Calculated properties

Crystal & Space group & Case & Method & Result \\
\hline
Pt2S2Se4Ti & Cm & - & r2SCAN+D3(BJ) & hole effective mass (harmonic mean over directions) 0.830 m₀ \\
W3MoSSe7 & P3m1 & neutral Mo interstitial, 36-atom cell & rev-vdW-DF2 & max. displacement of host atoms 1.532 angstrom \\